DFT results

With r²SCAN on r²SCAN+rVV10 geometries, we obtain for a free-standing (100) film of 7 cation layers cut from tetragonal (P42/nmc) ZrO2 (indexed on a 3.6 × 3.6 × 5.2 Å cell, bare) (remark: not checked against measurements) a surface energy (mean of both faces) of 1.50 J/m2, a relative energy with the bulk monoclinic (P21/c) phase set to zero of 578.6 meV per cation, a parent bulk phase energy with the monoclinic (P21/c) bulk set to zero of 79.8 meV per cation and an absolute electrostatic potential energy difference between the vacuum regions on either side of the slab of 0.01 eV.
Calculations on an antipolar Pbca HfO2 (211) slab in vacuum (5 cation layers) (indexed with a = 10.0 Å, b = 5.2 Å, c = 5.0 Å, coverage of 4 H2O per 89 Å² on each surface) with PBEsol on r²SCAN+rVV10 geometries (remark: the same calculation in r2SCAN+rVV10 missed its lab check) yield a surface energy (mean of both faces, relative to the crystal and free H2O at 0 K) of 0.30 J/m2 and a ΔE_ads per H2O vs. the bare slab (exothermic if negative) of -1.387 eV.
Calculations on a slab model of the monoclinic Hf0.5Zr0.5O2 (-101) surface (P21/c, free-standing, 8 cation layers) (Hf and Zr ordered on alternate planes, bare slab biaxially strained by +1.5%) with HSE06 on r²SCAN+rVV10 geometries (remark: not checked against measurements) yield a surface energy (mean of both faces, relative to the equally strained crystal) of 1.34 J/m2, an E_rel (ref. bulk m-phase, P21/c, at zero strain) of 401.0 meV per cation, a parent-crystal energy at the film's strain, referenced to the bulk monoclinic P21/c phase at zero strain of 23.9 meV per cation and an absolute electrostatic potential energy difference between the vacuum regions on either side of the slab of 0.00 eV.
Calculations on the (210) surface of IrAl (Pm-3m) (outer planes as cut: Al/Ir/Al/Ir at depths of 0.0/0.7/1.3/2.0 Å) with optB88-vdW//rev-vdW-DF2 (remark: not checked against measurements) yield a surface energy (at mid-range chemical potentials) of 1.96 J/m2.